Calculated properties

[r²SCAN on HSE06 geometries] wurtzite GaN (space group P6_3mc), B–As complex (B_Ga–As_N), charge +1, spin 1/2, about Cs symmetry, nucleus: Ga with 4 N at 1.95 to 2.10 Å, 3.12 Å from the atom with the most spin (remark: the isotropic part lacks core polarization; in a test radical the isotropic part was over 25% off the all-electron value): isotropic ⁶⁹Ga hyperfine coupling a = -18.8 MHz, axial ⁶⁹Ga hyperfine coupling b (A∥ = a + 2b) = 1.53 MHz
[DFT-HSE06] beta-Ga2O3, Sn–Be complex (Sn_Ga–Be_Ga), charge +1, spin 1/2, on the Ga site with 4 O at a mean 1.84 Å and the Ga site with 6 O at a mean 2.00 Å, about Cs symmetry, nucleus: Ga with 4 O at 1.83 to 1.88 Å, 4.39 Å from the atom with the most spin (remark: the isotropic part lacks core polarization): isotropic ⁶⁹Ga hyperfine coupling a = -2.49 MHz, axial ⁶⁹Ga hyperfine coupling b (A∥ = a + 2b) = 0.20 MHz